Simulation summary

At the DFT (r2SCAN) level, Sr2CaAs2O8 [No. 166] shows a conduction-band effective mass of 0.43 mₑ.
At the DFT (LDA) level, Ga3AlSeTe5 [Cm] (remark: doubtful: the gap is so narrow that the bands may be inverted) shows a conduction-band effective mass of 0.15 mₑ.
At the N12 level, ordered Cs0.5Rb0.5LaO2 [No. 187] shows a conduction-band effective mass of 0.68 mₑ.
According to DFT (r2SCAN), ordered Cd0.25Mg0.375Hg0.125Zn0.25S [No. 5] has a conduction-band effective mass of 0.21 mₑ.
According to hybrid DFT (HSE06), BeSiP2 [No. 31] has a conduction-band effective mass of 0.33 mₑ.
According to DFT-PBEsol, Hg3Mg6Se4S2Te3 [No. 8] has a conduction-band effective mass of 0.07 mₑ.
At the vdW-DF2 level, AuAlS2 [Ibam] shows a conduction-band effective mass of 0.73 mₑ.
At the r²SCAN+rVV10 level, Bi2OS2 [No. 12] shows a conduction-band effective mass of 0.28 mₑ.
According to rVV10, a sheet of GaS2 [P-1] (1 layer) has a conduction-band effective mass of 0.39 mₑ.
At the DFT-PBEsol level, Fr2MoOCl5 [I4mm] shows a conduction-band effective mass of 1.82 mₑ.
According to MVS, Ca3Nb2O8 [C2/m] has a conduction-band effective mass of 0.73 mₑ.
At the HLE16 level, Ag6AsPO8 [No. 146] shows a conduction-band effective mass of 0.47 mₑ.